Computed values

formula  space group  system  method  remark  result
tetragonal BaCuSi (barium copper silicide)  P4/nmm  (100) facet, 6.2-Å-thick slab  hybrid DFT (HSE06)  doubtful  E_vac − EF 2.2 eV
MAX-phase InNZr₂  -  -  DFT (r2SCAN)  -  density of electronic states g(E) within roughly 0.4 eV on either side of the Fermi level 0.399 states/eV per atom
orthorhombic Rh-Cu-Ni compound Rh₃CuNi₄  Cmmm  -  SevenNet-l3i5 (machine-learned potential)  -  B0 210 GPa
Mg2Zn3STe4  R3m  (11-20) surface, 8.6 Å film  DFT-LDA  -  electron affinity χ 3.4 eV
SnSi5C4Ge2  Pm  neutral Si vacancy (site 3 of 5), 24-atom cell, from the pure elements  r2SCAN+SOC  -  defect formation energy -1.1 eV
orthorhombic NbNiSi (niobium nickel silicide)  Pnma  (100) facet, 9.3-Å-thick slab  BEEF-vdW  -  density of electronic states g(E) within roughly 0.2 eV on either side of the Fermi level 0.707 states/eV per atom
monoclinic Se₅Te  C2  -  DFT (PBEsol)  -  Voigt–Reuss–Hill shear modulus 19.97 GPa; polycrystalline Young's modulus (Hill) 49.62 GPa; Poisson's ratio (Hill) 0.242; polycrystalline longitudinal sound velocity 3.197 km s⁻¹; isotropic aggregate VS 1.864 km s⁻¹
orthorhombic W₃MoC₄ (tungsten molybdenum carbide)  Imm2  (100) facet, 4.3-Å-thick slab  WC  doubtful: it includes the strain energy of another functional's geometry  surface energy per unit area 4.2 J m⁻²
rhombohedral copper dioxide (CuO₂)  R3̄m  2D sheet, thickness of 2 layers  rev-vdW-DF2  -  density of electronic states g(E) within roughly 0.2 eV on either side of the Fermi level 1.210 states/eV per atom
(110) B2 RuV surface  Pm3̄m  12.6-Å-thick slab  DFT (PBEsol)  -  density of electronic states g(E) within roughly 0.2 eV on either side of the Fermi level 1.326 states/eV per atom
Ta4Nb5Rh  P4/mmm  (110) surface, 9.2 Å film  DFT (r2SCAN)  -  E_vac − EF 4.6 eV
KCuSe  P63/mmc  As substituting for Se, 1 in 8  DFT (r2SCAN)  doubtful: the moment doesn't fit the electron count, so bands are partly filled on this k-mesh  M_tot per cell 0.529 μB; largest atomic spin magnetic moment 0.044 μB
(112̄0) rhombohedral SeSiY₂ surface  R3̄m  10.1-Å-thick slab  DFT (PBEsol)  -  density of electronic states g(E) within roughly 0.2 eV on either side of the Fermi level 0.607 states/eV per atom
rhombohedral Cs₃GaF₆ (cesium gallium fluoride)  R3̄  S_F defect, 1-in-24 replacement  DFT (PBEsol)  -  M_tot per cell 1 μB; largest atomic spin magnetic moment 0.594 μB
monoclinic Ge₂Mo₂Si₈W₃  C2/m  -  DFT (r2SCAN)  -  volume per atom 14 Å³ per atom
monoclinic lutetium disilicate (Lu₂Si₂O₇)  P2₁/c  neutral V_Si defect, 44-atom simulation cell, with respect to the elemental phases  WC  doubtful: it includes the strain energy of another functional's geometry  defect formation energy 15.2 eV